[GGA-PBEsol] monoclinic SrBiBO4 in C2/m, no. 12: hole effective mass (harmonic mean over directions) = 2.052 mₑ, Voigt–Reuss–Hill shear modulus = 25.13 GPa, VRH-averaged elastic modulus E = 67.20 GPa, Poisson's ratio (Voigt–Reuss–Hill average) = 0.337, isotropic aggregate VP = 4.015 km/s, speed of sound (shear waves, polycrystal) = 1.990 km/s